{"formula": "L12 Ti3Hg", "xc": "r2SCAN", "Im ε_inter at ħω = 0.5 eV": 46, "Im ε_inter at ħω = 0.75 eV": 37, "Im ε_inter at ħω = 1 eV": 28, "Im ε_inter at ħω = 1.25 eV": 26, "Im ε_inter at ħω = 1.5 eV": 31, "Im ε_inter at ħω = 2 eV": 20}
{"formula": "CaNiSn4", "sg": "Cmcm", "xc": "r2SCAN", "Im ε_inter at ħω = 3 eV": 15, "Im ε_inter at ħω = 5 eV": 6.1}
{"formula": "Sc6PdSn2", "sg": "P-62m", "xc": "r2SCAN", "Im ε_inter at ħω = 3 eV": 11, "Im ε_inter at ħω = 5 eV": 8.0}
{"formula": "HfZr4N6", "sg": "Cmcm", "xc": "r2SCAN", "Im ε_inter at ħω = 3 eV": 3.5, "Im ε_inter at ħω = 5 eV": 6.5}
{"formula": "AgIn3Bi", "sg": "P21/m", "xc": "r²SCAN+rVV10", "Im ε_inter at ħω = 3 eV": 9.0, "Im ε_inter at ħω = 5 eV": 2.4}
{"formula": "NbMn4Zn", "sg": "F-43m", "xc": "r2SCAN", "Im ε_inter at ħω = 0.5 eV": 67, "Im ε_inter at ħω = 0.75 eV": 59, "Im ε_inter at ħω = 1 eV": 57, "Im ε_inter at ħω = 1.25 eV": 51, "Im ε_inter at ħω = 1.5 eV": 44, "Im ε_inter at ħω = 2 eV": 34}
{"formula": "La3Cu4Ag2", "sg": "C2/m", "xc": "r2SCAN", "Im ε_inter at ħω = 0.5 eV": 50, "Im ε_inter at ħω = 0.75 eV": 47, "Im ε_inter at ħω = 1 eV": 55, "Im ε_inter at ħω = 1.25 eV": 40, "Im ε_inter at ħω = 1.5 eV": 18, "Im ε_inter at ħω = 2 eV": 6.6}
{"formula": "TaNbZn2", "sg": "P4/mmm", "xc": "r2SCAN", "Im ε_inter at ħω = 0.5 eV": 40, "Im ε_inter at ħω = 0.75 eV": 30, "Im ε_inter at ħω = 1 eV": 22, "Im ε_inter at ħω = 1.25 eV": 20, "Im ε_inter at ħω = 1.5 eV": 18, "Im ε_inter at ħω = 2 eV": 16}
{"formula": "BaCaAu4Sn2", "sg": "R-3m", "xc": "r2SCAN", "Im ε_inter at ħω = 0.5 eV": 116, "Im ε_inter at ħω = 0.75 eV": 78, "Im ε_inter at ħω = 1 eV": 48, "Im ε_inter at ħω = 1.25 eV": 31, "Im ε_inter at ħω = 1.5 eV": 21, "Im ε_inter at ħω = 2 eV": 13}
{"formula": "Ba2AgAu7", "sg": "P-4m2", "xc": "r2SCAN", "Im ε_inter at ħω = 3 eV": 9.5, "Im ε_inter at ħω = 5 eV": 5.2}
{"formula": "WMoNi6", "sg": "Pmm2", "xc": "r2SCAN", "Im ε_inter at ħω = 0.5 eV": 31, "Im ε_inter at ħω = 0.75 eV": 31, "Im ε_inter at ħω = 1 eV": 44, "Im ε_inter at ħω = 1.25 eV": 43, "Im ε_inter at ħω = 1.5 eV": 47, "Im ε_inter at ħω = 2 eV": 43}
{"formula": "Ca3Tl", "sg": "Fm-3m", "xc": "r2SCAN", "Im ε_inter at ħω = 3 eV": 5.9, "Im ε_inter at ħω = 5 eV": 2.0}
{"formula": "Ca6Ag2Al", "sg": "Fmmm", "xc": "r2SCAN", "Im ε_inter at ħω = 0.5 eV": 126, "Im ε_inter at ħω = 0.75 eV": 39, "Im ε_inter at ħω = 1 eV": 19, "Im ε_inter at ħω = 1.25 eV": 16, "Im ε_inter at ħω = 1.5 eV": 17, "Im ε_inter at ħω = 2 eV": 5.3}
{"formula": "Co2CrGa", "sg": "P4/mmm", "xc": "r2SCAN", "Im ε_inter at ħω = 0.5 eV": 26, "Im ε_inter at ħω = 0.75 eV": 30, "Im ε_inter at ħω = 1 eV": 29, "Im ε_inter at ħω = 1.25 eV": 22, "Im ε_inter at ħω = 1.5 eV": 25, "Im ε_inter at ħω = 2 eV": 26}
{"formula": "ScMgZrAg", "sg": "P4mm", "xc": "r2SCAN", "Im ε_inter at ħω = 0.5 eV": 56, "Im ε_inter at ħω = 0.75 eV": 40, "Im ε_inter at ħω = 1 eV": 38, "Im ε_inter at ħω = 1.25 eV": 40, "Im ε_inter at ħω = 1.5 eV": 31, "Im ε_inter at ħω = 2 eV": 19}
{"formula": "Y3Ge2Se", "sg": "Immm", "xc": "r2SCAN", "Im ε_inter at ħω = 0.5 eV": 38, "Im ε_inter at ħω = 0.75 eV": 20, "Im ε_inter at ħω = 1 eV": 14, "Im ε_inter at ħω = 1.25 eV": 12, "Im ε_inter at ħω = 1.5 eV": 9.2, "Im ε_inter at ħω = 2 eV": 8.2}
{"formula": "Cu", "sg": "P6/mmm", "xc": "r2SCAN", "Im ε_inter at ħω = 0.5 eV": 20, "Im ε_inter at ħω = 0.75 eV": 44, "Im ε_inter at ħω = 1 eV": 18, "Im ε_inter at ħω = 1.25 eV": 7.6, "Im ε_inter at ħω = 1.5 eV": 5.3, "Im ε_inter at ħω = 2 eV": 13}
{"formula": "CaMg3In2", "sg": "C2/m", "xc": "r2SCAN", "Im ε_inter at ħω = 0.5 eV": 64, "Im ε_inter at ħω = 0.75 eV": 52, "Im ε_inter at ħω = 1 eV": 49, "Im ε_inter at ħω = 1.25 eV": 43, "Im ε_inter at ħω = 1.5 eV": 39, "Im ε_inter at ħω = 2 eV": 26}
{"formula": "Sc4Ru5Sn", "sg": "P4/mmm", "xc": "r2SCAN", "Im ε_inter at ħω = 0.5 eV": 59, "Im ε_inter at ħω = 0.75 eV": 27, "Im ε_inter at ħω = 1 eV": 10, "Im ε_inter at ħω = 1.25 eV": 7.7, "Im ε_inter at ħω = 1.5 eV": 7.1, "Im ε_inter at ħω = 2 eV": 9.5}
{"formula": "ZrNbMo14", "sg": "Cmmm", "xc": "r2SCAN", "Im ε_inter at ħω = 3 eV": 23, "Im ε_inter at ħω = 5 eV": 17}
{"formula": "BaPt2Ge2", "sg": "C2/c", "xc": "r2SCAN", "Im ε_inter at ħω = 3 eV": 9.1, "Im ε_inter at ħω = 5 eV": 6.4}
{"formula": "Ag3Te2Se", "sg": "Immm", "xc": "r2SCAN", "Im ε_inter at ħω = 0.5 eV": 74, "Im ε_inter at ħω = 0.75 eV": 34, "Im ε_inter at ħω = 1 eV": 13, "Im ε_inter at ħω = 1.25 eV": 5.1, "Im ε_inter at ħω = 1.5 eV": 2.2, "Im ε_inter at ħω = 2 eV": 0.78}
{"formula": "BaSn4", "sg": "Cmcm", "xc": "r2SCAN", "Im ε_inter at ħω = 3 eV": 9.8, "Im ε_inter at ħω = 5 eV": 4.6}
{"formula": "Zr2RhGa", "sg": "P21/m", "xc": "r2SCAN", "Im ε_inter at ħω = 3 eV": 14, "Im ε_inter at ħω = 5 eV": 10}